First-principles data

α-cristobalite SiO2(101) with 4.9 single silanols per nm², reaction O-H* + VCp2 → O-V(C5H5)* + CpH (first ligand exchange), 1.63 nm² cell / r2SCAN+rVV10 / H-C distance at the transition state (a bond that the reaction forms) 1.39 Å / V-O distance at the transition state (a bond that the reaction forms) 2.08 Å / O-H distance at the transition state (a bond that the reaction breaks) 1.24 Å / V-C distance at the transition state (a bond that the reaction breaks, shortest of 5) 2.30 Å / V-C distance at the transition state (a bond that the reaction breaks, longest of 5) 2.96 Å / lower bound on the transition state's imaginary frequency 1166 cm-1